Simulation summary

r2SCAN+U predicts that MnCaP2O7 (space group P-1) has a 1D u_rms(Ca) at 298 K of 0.099 Å, a 1D u_rms(Mn) at 298 K of 0.086 Å, a 1D u_rms(P) at 298 K of 0.073 Å and a 1D u_rms(O) at 298 K of 0.097 Å.
PBEsol+SOC gives AlGaIr2 (space group P4/mmm) a plasma frequency of 4.3 eV, a vF,rms of 0.63 ×10⁶ m/s, a logarithmic average phonon frequency ω_log of 9.5 meV, a λ-weighted rms phonon frequency √⟨ω²⟩ of 15 meV, a λ⟨ω²⟩ of 42 meV² and a phonon energy at 50% of the integrated e-ph coupling strength λ of 12 meV.
r2SCAN+SOC gives electrons in the conduction band of PbAgSm (space group P6_3mc) (remark: The undoped crystal's own electrons and holes change the coefficient by 10 μV/K or more up to 10²¹ per cm³ at 300 K, up to 10²¹ at 600 K and up to 10²¹ at 900 K, and the second set's often at heavier doping and lower temperature too. Those values hang on the overlap, and on giving electrons and holes the same relaxation time. r2SCAN can close a real gap. In the DFT code and without spin-orbit coupling, HSE06 gives these bands no gap) an absolute Seebeck coefficient S(T = 900 K) at doping level N = 1e+18 cm⁻³ of -32 μV K⁻¹, an absolute Seebeck coefficient S(T = 900 K) at doping level N = 1e+19 cm⁻³ of -33 μV K⁻¹, an absolute Seebeck coefficient S(T = 900 K) at doping level N = 1e+20 cm⁻³ of -36 μV K⁻¹ and an absolute Seebeck coefficient S(T = 900 K) at doping level N = 1e+21 cm⁻³ of -48 μV K⁻¹.
DFT-r2SCAN gives Ac4O2S3F2 (space group P-3m1) a constant-volume specific heat capacity at 298 K of 0.232 J/(g K).
DFT-r2SCAN predicts that La2GeMoO8 (space group I-4) has a Mo–O nearest-neighbor distance of 1.77 Å, a Ge–O nearest-neighbor distance of 1.78 Å and a La–O nearest-neighbor distance of 2.50 Å.
DFT-r2SCAN predicts that SnSiF6 (space group C2/c) has a distance to the convex hull of 0.0 meV per atom, an energy of cohesion of 4.69 eV per atom, a density ρ of 4.24 g cm⁻³ and a formation energy with SOC of -3.039 eV per atom.
r2SCAN+SOC gives electrons in the conduction band of Hf2La2O7 (space group Cmc2_1) an absolute Seebeck coefficient S(T = 600 K) at doping level N = 1e+18 cm⁻³ of -668 μV K⁻¹, an absolute Seebeck coefficient S(T = 600 K) at doping level N = 1e+19 cm⁻³ of -470 μV K⁻¹, an absolute Seebeck coefficient S(T = 600 K) at doping level N = 1e+20 cm⁻³ of -272 μV K⁻¹ and an absolute Seebeck coefficient S(T = 600 K) at doping level N = 1e+21 cm⁻³ of -79 μV K⁻¹.
HSE06+SOC gives electrons in the conduction band of PdK2RbF5 (space group P4/mbm) (remark: The electrons are so heavy that they may hop rather than move in bands, which the calculation assumes) an absolute Seebeck coefficient S(T = 600 K) at doping level N = 1e+18 cm⁻³ of -813 μV K⁻¹, an absolute Seebeck coefficient S(T = 600 K) at doping level N = 1e+19 cm⁻³ of -614 μV K⁻¹, an absolute Seebeck coefficient S(T = 600 K) at doping level N = 1e+20 cm⁻³ of -416 μV K⁻¹ and an absolute Seebeck coefficient S(T = 600 K) at doping level N = 1e+21 cm⁻³ of -211 μV K⁻¹.
DFT-r2SCAN gives BaLa2IrO8 (space group P2/m) (at T = 300 K) a frequency at which the normalised accumulated lattice thermal conductivity for 100 nm crystallites reaches 50% of 75 cm-1 and a frequency at which the normalised accumulated lattice thermal conductivity for 100 nm crystallites reaches 90% of 307 cm-1.
DFT-r2SCAN gives K2ZrI6O18 (space group R-3) (at T = 300 K) a percentage ratio of third-order to harmonic forces under classical thermal sampling of 16, a 4ph percentage of the scattering rate of heat-carrying modes of 10 and a 100 × κC/(κP + κC) of 30.
r2SCAN+rVV10 predicts that CsLuCdTe3 (space group Cmcm) has a constant-volume specific heat capacity at 298 K of 0.183 J/(g K).
DFT-HSE06 gives Ti3La2BaO10 (space group Cmcm) a clamped-ion dielectric permittivity ε(∞) of 4.58, a n of 2.14, a refractive index anisotropy (Δn) of 0.072, an electronic zero-frequency reflectivity R(0) of 0.132 and a clamped-ion polarisability of 27.7 Å³ per formula unit.